First-principles data

| crystal | symmetry | method | heat released on formation per unit volume in the random phase approximation [kJ/cm³] |
|---|---|---|---|
| trinickel silicide (Ni₃Si) | P6₃/mmc, no. 194 | derived from r2SCAN and from the RPA on formation and cohesion (on r2SCAN's orbitals) | 5.02 |